Computed values

compound, symmetry, method, formation energy [eV/atom]
VTe, "Cmcm, No. 63", AM05, -0.12
KAu2PSe4, "I222, No. 23", SevenNet-l3i5 (machine-learned potential), -0.36
ordered Mg0.2Hg0.2Zn0.6Te, "Imm2, No. 44", HSE, -0.62
TaVSi2As2, P4mm, PET-OMAD-S (machine-learned potential), -0.55